With r2SCAN, we obtain for Na3SbS3 (R3m) an average effective mass of the heavier carrier of 3.23 mₑ and a heavier-to-lighter carrier mean effective mass ratio of 4.81. With r2SCAN, we obtain for ZrSn(BO₃)₂ (R3̄) an average effective mass of the heavier carrier of 1.70 mₑ and a heavier-to-lighter carrier mean effective mass ratio of 1.16. With r2SCAN, we obtain for Ba2HfO4 (I4/mmm) an average effective mass of the heavier carrier of 1.81 mₑ and a heavier-to-lighter carrier mean effective mass ratio of 3.24. Calculations on K₂AgSbS₃ (P2₁3) with r2SCAN yield an average effective mass of the heavier carrier of 10.22 mₑ and a heavier-to-lighter carrier mean effective mass ratio of 6.62. With r2SCAN, we obtain for defect chalcopyrite mercury selenogallate an average effective mass of the heavier carrier of 0.83 mₑ. Calculations on CsSnI₂Cl (Pnma) with r2SCAN+rVV10 yield an average effective mass of the heavier carrier of 0.21 mₑ. With r2SCAN+rVV10, we obtain for KCdAs (P4/nmm) an average effective mass of the heavier carrier of 0.50 mₑ. With r2SCAN+rVV10, we obtain for KBaSb (P63/mmc) an average effective mass of the heavier carrier of 0.34 mₑ. With r2SCAN, we obtain for KTlSe (Pnma) an average effective mass of the heavier carrier of 0.63 mₑ. Calculations on LiBaSb (P63/mmc) with r2SCAN+rVV10 yield an average effective mass of the heavier carrier of 0.43 mₑ. Calculations on TlGeIBr₂ (Cm) with r2SCAN+rVV10 yield an average effective mass of the heavier carrier of 0.19 mₑ. With r2SCAN, we obtain for TaSbO4 (Pna21) an average effective mass of the heavier carrier of 2.97 mₑ and a heavier-to-lighter carrier mean effective mass ratio of 2.08. Calculations on trimagnesium diantimonide (P3̄m1) with r2SCAN+rVV10 yield an average effective mass of the heavier carrier of 0.28 mₑ. With r2SCAN, we obtain for LiTaS₃ (R3c) an average effective mass of the heavier carrier of 0.84 mₑ. With r2SCAN, we obtain for Tl₂HgSnS₄ (I4̄2m) an average effective mass of the heavier carrier of 0.74 mₑ. With r2SCAN+rVV10, we obtain for GaPSeS₃ (P1) an average effective mass of the heavier carrier of 0.86 mₑ and a heavier-to-lighter carrier mean effective mass ratio of 1.01. Calculations on GaSi3P (R3m) with r2SCAN yield an average effective mass of the heavier carrier of 0.38 mₑ. Calculations on Na₂SrCdSb₂ (Pmc2₁) with r2SCAN yield an average effective mass of the heavier carrier of 0.49 mₑ. Calculations on Sb2(AsO4)(PO4) (Pm) with r2SCAN yield an average effective mass of the heavier carrier of 0.96 mₑ and a heavier-to-lighter carrier mean effective mass ratio of 1.01. Calculations on SrBeI₄ (I4₁/a) with r2SCAN+rVV10 yield an average effective mass of the heavier carrier of 1.86 mₑ and a heavier-to-lighter carrier mean effective mass ratio of 2.73. Calculations on CsGeI₂Br (Pm) with r2SCAN+rVV10 yield an average effective mass of the heavier carrier of 0.17 mₑ. With r2SCAN, we obtain for kesterite Ag2ZnGeS4 (I-4) an average effective mass of the heavier carrier of 1.11 mₑ. With r2SCAN+rVV10, we obtain for Ba₃Pb₅S₈ (Pmm2) an average effective mass of the heavier carrier of 0.54 mₑ. Calculations on ordered Sr₀.₅Ca₀.₅PbS₂ (P4mm) with r2SCAN yield an average effective mass of the heavier carrier of 0.32 mₑ.